DFT results

[HSE06@PBE] SnSiGe2O8 (space group P2/m), +2.25% shear strain between [001] and [010]: theoretical smallest direct gap = 3.203 eV
[GW (G0W0@PBE)] cubic GeTe (space group Fm-3m): theoretical smallest direct gap = 0.550 eV
[HSE06 hybrid DFT] BaSrZrTiO6 (space group Pmm2): theoretical smallest direct gap = 3.972 eV
[PBE0@PBE] HfWO5 (space group Pmn21): theoretical smallest direct gap = 3.049 eV
[DFT (PBE)] CdZnTe2 (space group P3m1): theoretical smallest direct gap = 0.614 eV
[RPBE] KCaZrNbO6 (space group F-43m): theoretical smallest direct gap = 2.456 eV
[PBE0@PBE] Ba2LaTaO6 (space group R-3), at 8 GPa: theoretical smallest direct gap = 6.388 eV
[HSE06 hybrid DFT] MgGe2O5 (space group Cmcm), at 5 GPa: theoretical smallest direct gap = 4.617 eV